At the r2SCAN level, nickel at the Σ5 (310)[001] symmetric tilt grain boundary in bcc molybdenum (lowest-energy site, one solute atom per 0.78 nm²) shows a nearest Mo neighbour distance from the Ni solute of 2.51 angstrom, a Bader charge of solute Ni of -0.58 e and a V_Voronoi of the Ni solute of 15.5 Å³.